Calculated properties

compound & symmetry & case & theory & remark & result \\
\hline
Si$_{2}$N$_{2}$O & Cmc2$_{1}$, orthorhombic & vacancy–N complex (Vac$_{\mathrm{O}}$–N$_{\mathrm{O}}$), charge +1 & r2SCAN meta-GGA & - & Bader charge of N (mean over 2 atoms 3.7 Å from the defect's centre) -2.31 e; Bader charge of O (one atom 3.7 Å from the defect's centre) -1.64 e; Bader charge of N (mean over 2 atoms 3.8 Å from the defect's centre) -2.28 e \\
IrSi & Pnma & N migration by the interstitial mechanism, at the highest saddle for diffusion along [010], N next to 2 Si & r2SCAN meta-GGA & - & Bader charge of N -1.92 e; Bader volume of N 10.9 Å³ \\
β-Si$_{3}$N$_{4}$(0001) surface with 6.0 NH$_{2}$ and 6.0 NH groups per nm² & - & surface N atom (bonded to 2 H and Si, and to Hf of the adsorbate; 0.1 Å above the adsorbate-free surface's top heavy atom) beside the adsorbed product of the step N-Hf(NH2)(NEtMe)2* + NH3 → N-Hf(NH2)2(NEtMe)* + HNEtMe (earlier: Hf(NEtMe)4 binds at N-H and loses NEtMe as HNEtMe, then NH3 replaces the grafted group's NEtMe with NH2, releasing HNEtMe), coverage 0.67 per nm² & r2SCAN on r2SCAN+rVV10 geometries & the product may have lower forms & Bader charge of N (ground state) -1.61 e; Bader charge of N (with the core hole, counting its charge) -1.43 e \\
Mo(110) with one threefold-site O atom per two top-layer Mo atoms (2×1 periodicity) & - & N atom (in NH2; bonded to 2 H, and to 2 Mo of the surface) of the adsorbed product of the step NH3 → NH2* + H* (NH3 dissociates at a bond to H), coverage 0.89 per nm² & r2SCAN on r2SCAN+rVV10 geometries & the product may have lower forms & Bader charge of N (ground state) -1.31 e; Bader charge of N (with the core hole, counting its charge) -1.28 e; adsorbate's gain of Bader electrons with the core hole (which overstates the charge transfer) 0.52 \\
AlN & - & Tc-on-Al substitution (Tc$_{\mathrm{Al}}$), charge 0, atom: N with 4 Al at 1.91 to 1.95 Å, 2.6 Å from the defect & r2SCAN meta-GGA & - & Bader charge of N (ground state) -2.36 e; change in the Bader charge of N (from the perfect crystal) 0.04 e \\
TiAl & P4/mmm, tetragonal & N at an interstitial site (N$_{\mathrm{i}}$), most stable site, N next to 2 Al and 4 Ti & r2SCAN meta-GGA & run without spin, though r2SCAN would give the crystal moments & Bader charge of N -2.26 e; Bader volume of N 12.8 Å³ \\
TiN(001)/a-Al$_{2}$O$_{3}$/TiN(001) (+5.2 O/nm²) & - & added N atom (bonded to 1 N at 1.35 Å, 1 Al at 1.88 Å and 2 Ti at 1.96 to 2.05 Å; 1.0 Å outside the electrode's outer plane) at interstitial N (1.0 Å outside the electrode's outer plane) in a stack & r2SCAN meta-GGA & one small model of the interface; the stack has a lower, rebuilt form; includes a wider rearrangement of the stack; atoms move off their sites & Bader charge of N (ground state) -0.99 e \\
(101) surface of α-cristobalite SiO$_{2}$ with a single-silanol density of 4.9 nm⁻² & - & N atom (in a molecule with no bond to the surface; bonded to H and 2 C; accepting an H bond from O) of intact adsorbed HNMe2, coverage 0.61 per nm² & r2SCAN on r2SCAN+rVV10 geometries & - & Bader charge of N (ground state) -1.16 e; Bader charge of N (with the core hole, counting its charge) -1.17 e; adsorbate's gain of Bader electrons with the core hole (which overstates the charge transfer) 0.14 \\
PtAl$_{2}$ & Fm$\bar{3}$m, cubic & N interstitial migration, at the highest saddle for diffusion in three dimensions, N next to 2 Al and 1 Pt & r2SCAN meta-GGA & - & Bader charge of N -1.78 e; Bader volume of N 14.3 Å³ \\
BN & F-43m & interstitial H next to interstitial H, charge 0, atom: N with 1 H at 0.99 Å and 3 B at 1.54 Å, 1.0 Å from the defect & r2SCAN meta-GGA & - & Bader charge of N (ground state) -1.87 e; change in the Bader charge of N (from the perfect crystal) 0.32 e \\
clean TiN(100) & - & surface N atom (bonded to 5 Ti, and to Si of the adsorbate; 0.3 Å above the adsorbate-free surface's top heavy atom) beside intact adsorbed Si2Cl6, coverage 0.86 per nm² & r2SCAN on r2SCAN+rVV10 geometries & partly dissociated, with a bond stretched by over 18% & Bader charge of N (ground state) -2.00 e; Bader charge of N (with the core hole, counting its charge) -1.62 e \\
GaN & - & P-on-N substitution (P$_{\mathrm{N}}$), charge 0, atom: N with 4 Ga at 1.93 to 1.95 Å, 3.3 Å from the defect & r2SCAN meta-GGA & - & Bader charge of N (ground state) -1.61 e; change in the Bader charge of N (from the perfect crystal) 0.00 e \\
bare monoclinic HfO2(-111) & - & N atom (in C6H16NSi; bonded to 2 C and Si) of reacted SiH3(NiPr2) (split into C6H16NSi (on O) and H (on Hf)), coverage 0.76 per nm² & r2SCAN on r2SCAN+rVV10 geometries & other products may be lower & Bader charge of N (ground state) -1.54 e; Bader charge of N (with the core hole, counting its charge) -1.33 e; adsorbate's gain of Bader electrons with the core hole (which overstates the charge transfer) 0.15 \\
CuAl$_{2}$ & I4/mcm, tetragonal & N at an interstitial site (N$_{\mathrm{i}}$), θ phase structure, 96-site supercell & r2SCAN meta-GGA & leaves out electrons at density maxima between the atoms & Bader charge of N -2.41 e \\
pristine cobalt (0001) substrate & - & N atom (in C6H18N3Si; bonded to 2 C and Si) of reacted SiH(NMe2)3 (split into C6H18N3Si (on Co) and H (on Co)), coverage 1.19 per nm² & r2SCAN on r2SCAN+rVV10 geometries & other products may be lower; the hole is probably overscreened in this small cell & Bader charge of N (with the core hole, counting its charge) -1.31 e; adsorbate's gain of Bader electrons with the core hole (which overstates the charge transfer) 0.68 \\
bare (100)-oriented silicon surface with asymmetric dimers in a primitive (2×2) pattern & - & N atom (in C6H16NSi; bonded to 2 C and Si, and to Si of the surface) of reacted SiH3(NiPr2) (split into C6H16NSi (on Si) and H (on Si)), coverage 0.85 per nm² & r2SCAN on r2SCAN+rVV10 geometries & other products may be lower & Bader charge of N (ground state) -1.55 e; Bader charge of N (with the core hole, counting its charge) -1.36 e; adsorbate's gain of Bader electrons with the core hole (which overstates the charge transfer) 0.42 \\